Simulation summary

Q: What does CCSD(T)//ωB97X-D3(BJ) give for the gas-phase ion-pair formation e⁻ + SnMe2Br2 → SnMe2Br⁺ + Br⁻ + e⁻ (remark: not checked against measurements)?
A: The thermochemical threshold energy at 0 K is 7.14 eV.

Q: What does ωB97M-V//ωB97X-D3(BJ) give for the gas-phase dissociative ionization e⁻ + TiCp(OMe) → TiCp + OCH3⁺ (rearranged) + 2 e⁻ (remark: not checked against measurements; a ground state's spin is unsure)?
A: The thermochemical threshold energy at 0 K is 12.16 eV.